First-principles data

2×1-reconstructed Si(100) slab with both atoms of every dimer singly H-terminated, surface Si atom (bonded to H and 2 Si, and to Co of the adsorbate; 0.3 Å above the adsorbate-free surface's top heavy atom) beside the adsorbed product of the step Si-H* + CoCp2 → Si-Co(C5H5)* + CpH, at a coverage of 0.85/nm² by HSE06 ΔSCF on r2SCAN+rVV10 geometries (remark: its lab check passed, but had no case like this; the product may have lower forms) -> Si 2p3/2 binding energy (referenced to the vacuum level of the adsorbate-free surface, calibrated to one measured line) 104.17 eV, E_B(Si 2p3/2) − E_B(substrate Si 2p3/2) 0.26 eV
bare (0001) face of beta-Si3N4, surface Si atom (bonded to 3 N, and to O of the adsorbate; 0.2 Å below the adsorbate-free surface's top heavy atom) beside intact adsorbed O2, at a coverage of 0.67/nm² by r2SCAN ΔSCF on r2SCAN+rVV10 geometries (remark: its lab check passed, but had no case like this; the surface is metastable, as it has a lower form; at best metastable, as a reacted form is lower) -> Si 2p3/2 binding energy (referenced to the vacuum level of the adsorbate-free surface, calibrated to one measured line) 106.52 eV, E_B(Si 2p3/2) − E_B(substrate Si 2p3/2) -0.29 eV, Si 2p3/2 initial-state shift vs. the substrate line -0.40 eV, final-state contribution to the Si 2p3/2 core-level shift relative to the substrate peak 0.11 eV
amorphous SiO2 with 4.1 Si-CH3 groups/nm², surface Si atom (bonded to 2 O and C, and to F of the adsorbate; 1.9 Å below the adsorbate-free surface's top heavy atom) beside reacted BF3 (split into CH3BF2 (with CH3 from the slab, with no bond to the surface) and F (on Si)), at a coverage of 0.69/nm² by PBEsol ΔSCF on r2SCAN+rVV10 geometries (remark: its lab check passed, but had no case like this; one small patch, and a learned potential made the glass; other products may be lower) -> Si 2p3/2 binding energy (referenced to the vacuum level of the adsorbate-free surface, calibrated to one measured line) 107.53 eV, E_B(Si 2p3/2) − E_B(substrate Si 2p3/2) -0.30 eV
pristine (010) facet of Pnma NiSi (smallest lattice constant b), surface Si atom (bonded to 4 Ni and Si, and to N of the adsorbate; level with the adsorbate-free surface's top heavy atom) beside intact adsorbed HNMe2, at a coverage of 0.89/nm² by PBEsol ΔSCF on r2SCAN+rVV10 geometries (remark: its lab check passed, but had no case like this; the thin slab distorts; the surface is metastable, as it has a lower form) -> Si 2p3/2 binding energy (referenced to the Fermi level, calibrated to one measured line) 99.98 eV, E_B(Si 2p3/2) − E_B(substrate Si 2p3/2) 0.21 eV
bare CoSi2(111), ending in a Si-Co-Si trilayer, surface Si atom (bonded to 4 Co and 2 Si, and to O of the adsorbate; 3.1 Å below the adsorbate-free surface's top heavy atom) beside reacted O3 (split into 2 × O (on Si) and O (on Co and Si)), coverage 0.91 per nm² by PBEsol ΔSCF on r2SCAN+rVV10 geometries (remark: its lab check passed, but had no case like this; other products may be lower) -> Si 2p3/2 binding energy (referenced to the Fermi level, calibrated to one measured line) 100.18 eV, E_B(Si 2p3/2) − E_B(substrate Si 2p3/2) 0.60 eV